crystal & system & theory & remark & E_B(W 4f7/2) (E_F = 0, calibrated to one experimental line) [eV] & W 4f7/2 binding energy shift relative to the substrate peak [eV] \\
\hline
clean W(110) & surface W atom (bonded to 10 W, and to N and Ta of the adsorbate; 0.2 Å above the adsorbate-free surface's top heavy atom; one of 2 alike) beside intact adsorbed Ta(NMe2)5, coverage 0.88 per nm² & PBEsol ΔSCF on r²SCAN+rVV10 geometries & its lab check passed, but had no case like this; partly dissociated, with a bond stretched by over 18%; at best metastable, as a reacted form is lower & 31.28 & -0.11 \\